Calculated properties

compound; system; method; remark; average Bader charge of the cations in cation plane 7 [e]; average Bader charge of the cations in cation plane 8 [e]; average Bader charge of the cations in cation plane 9 [e]; average Bader charge of the cations in cation plane 10 [e]; average Bader charge of the cations in cation plane 11 [e]
short-circuited IrO2(101)/P4mm-PbZr0.5Ti0.5O3(001)/IrO2(101) heterostructure with O-terminated IrO2 at both interfaces; 11 cation planes thick, ending in (Zr,Ti)O2, ordered alloy, rutile IrO2 strained to fit the film, abrupt single-domain model, planes counted from the interface that the polarization points away from; r2SCAN+rVV10; "not checked against measurements; the electrode is strained by up to 5.9%; an electrode reconstructed"; 2.47; 1.40; 2.47; 1.36; 2.43